According to HSE06, a Pb dopant on an Al site in ordered In₀.₁₂₅Al₀.₈₇₅N (Cm, #8) (ordered alloy, Wyckoff position 2a, coordinated by 4 N at an average distance of 1.91 Å) (remark: a charge may not be stable; this method missed its lab check on levels) has an emission linewidth at 300 K for hole capture by the 0 charge state of 0.59 eV.
According to DD-RSH-CAM, a Rh dopant on an In site in ordered In₀.₂₅Al₀.₇₅P (P4̄3m, #215) (ordered alloy) has an emission linewidth at 300 K for electron capture by the 0 charge state of 0.31 eV.
At the HSE06 level, a Ta dopant on a Mg site in ordered Mg₀.₅Zn₀.₅Se (P4̄m2, #115) (ordered alloy) shows an emission linewidth at 300 K for electron capture by the +2 charge state of 0.32 eV.
According to DD-RSH-CAM, a vanadium dopant on a Mg site in rutile MgF₂ (remark: this method missed its lab check on levels) has an emission linewidth at 300 K for hole capture by the 0 charge state of 0.90 eV.